{"formula": "AlCuNbNi(110) surface", "sg": "F-43m, cubic", "case": "slab thickness = 10.6 Å", "xc": "r²SCAN", "work function φ [eV]": 4.70}
{"formula": "InNbZr2", "case": "(110) slab, around 12 angstroms thick, outermost indium swapped out for lead", "xc": "rev-vdW-DF2", "work function φ [eV]": 4.52}
{"formula": "Ge2LaNi(001) surface", "sg": "Cmcm, orthorhombic", "case": "slab thickness = 4.2 Å", "xc": "DFT-LDA", "work function φ [eV]": 3.87}
{"formula": "AsNbNi(100) surface", "sg": "Pnma, orthorhombic", "case": "slab thickness = 12.5 Å", "xc": "GGA-PBEsol", "work function φ [eV]": 4.89}
{"formula": "Ba2O(100) surface", "sg": "P4/nmm, tetragonal", "case": "slab thickness = 5.1 Å", "xc": "GGA-PBEsol", "work function φ [eV]": 2.14}
{"formula": "Ca2IrZn6(10-10) surface", "sg": "P-3m1, trigonal", "case": "slab thickness = 9.6 Å", "xc": "GGA-PBEsol", "work function φ [eV]": 2.98}
{"formula": "AgAl3Cu(110) surface", "sg": "I4mm, tetragonal", "case": "slab thickness = 11.9 Å", "xc": "DFT-LDA", "work function φ [eV]": 4.52}
{"formula": "NiRu3Y4(100) surface", "sg": "I4/mmm, tetragonal", "case": "slab thickness = 4.7 Å", "xc": "HSE", "work function φ [eV]": 2.77}
{"formula": "YC", "sg": "C2/m", "case": "(010) surface, 7.0 Å film", "xc": "r²SCAN", "work function φ [eV]": 3.16}
{"formula": "BaCaSb(101) surface", "sg": "P4/nmm, tetragonal", "case": "slab thickness = 12.9 Å", "xc": "vdW-DF2", "work function φ [eV]": 3.27}
{"formula": "Ag2Br6Mo", "case": "neutral Ag-on-Mo antisite defect (Ag_Mo) in a sheet, periodic cell with 36 atoms", "xc": "HSE03", "remark": "doubtful: this k-mesh is coarse for a metal", "work function φ [eV]": 6.56}
{"formula": "CoIr(10-11) surface", "sg": "R-3m, rhombohedral", "case": "slab thickness = 6.8 Å", "xc": "HSE12", "remark": "doubtful: the cells may be in different spin or electronic states, so their differences needn't come from the stated change", "work function φ [eV]": 4.64}
{"formula": "CaPtP", "sg": "P-6m2", "case": "(11-20) surface, 4.0 Å film", "xc": "r²SCAN", "work function φ [eV]": 3.98}
{"formula": "AlNiW(010) surface", "sg": "Cmmm, orthorhombic", "case": "slab thickness = 14.7 Å", "xc": "r2SCAN+rVV10", "work function φ [eV]": 4.51}
{"formula": "YRuSb2", "sg": "P4/nmm", "case": "(100) surface, 13.0 Å film", "xc": "r²SCAN", "work function φ [eV]": 4.00}
{"formula": "HfZr3CN3", "sg": "P4mm", "case": "(110) surface, 4.6 Å film", "xc": "GGA-PBEsol", "work function φ [eV]": 2.50}
{"formula": "Ca3Pd(100) surface", "sg": "Pnma, orthorhombic", "case": "slab thickness = 7.7 Å", "xc": "optPBE-vdW", "work function φ [eV]": 2.79}
{"formula": "Ca2Cu9Sr(100) surface", "sg": "C2/m, monoclinic", "case": "slab thickness = 12.6 Å", "xc": "r²SCAN", "work function φ [eV]": 3.25}
{"formula": "Ga3La(001) surface", "sg": "C2/m, monoclinic", "case": "slab thickness = 13.9 Å", "xc": "GGA-PBEsol", "work function φ [eV]": 3.89}
{"formula": "Fe2Co", "sg": "P-3m1", "case": "(10-10) surface, 13.7 Å film", "xc": "HSE", "work function φ [eV]": 4.20}
{"formula": "CaAuBi2", "sg": "I4/mmm", "case": "(100) surface, 9.4 Å film", "xc": "GGA-PBEsol", "work function φ [eV]": 3.84}
{"formula": "GeNiP3(010) surface", "sg": "Cc, monoclinic", "case": "slab thickness = 15.8 Å", "xc": "GGA-PBEsol", "work function φ [eV]": 4.52}
{"formula": "Al4Mg2Sr3(010) surface", "sg": "C2/m, monoclinic", "case": "slab thickness = 9.6 Å", "xc": "HSE", "work function φ [eV]": 3.25}
{"formula": "NbW", "sg": "Cmmm", "case": "(010) surface, 9.1 Å film", "xc": "r2SCAN+rVV10", "work function φ [eV]": 4.78}
{"formula": "C3Hf4(10-11) surface", "sg": "R-3m, rhombohedral", "case": "slab thickness = 11.3 Å", "xc": "GGA-PBEsol", "work function φ [eV]": 4.38}
{"formula": "CoGaMnNb(110) surface", "sg": "F-43m, cubic", "case": "slab thickness = 6.2 Å", "xc": "HISS", "remark": "doubtful", "work function φ [eV]": 4.56}
{"formula": "CoNi(010) surface", "sg": "Pnma, orthorhombic", "case": "slab thickness = 7.9 Å", "xc": "r²SCAN", "work function φ [eV]": 4.98}
{"formula": "perovskite yttrium orthoferrite(100) surface", "case": "slab thickness = 11.1 Å", "xc": "GGA-PBEsol", "work function φ [eV]": 4.23}
{"formula": "Ni3Ti5(110) surface", "sg": "P4/mmm, tetragonal", "case": "slab thickness = 6.3 Å", "xc": "HISS", "work function φ [eV]": 3.85}
{"formula": "Ta5Mo4Pt", "sg": "P4/mmm", "case": "(101) surface, 9.5 Å film", "xc": "GGA-PBEsol", "work function φ [eV]": 3.78}
{"formula": "VPd2NiGe2", "sg": "P21/m", "case": "(100) surface, 6.2 Å film", "xc": "HSEsol", "work function φ [eV]": 4.73}
{"formula": "D023 Ag3Mg(100) surface", "sg": "I4/mmm, tetragonal", "case": "slab thickness = 4.1 Å", "xc": "r2SCAN+rVV10", "work function φ [eV]": 4.23}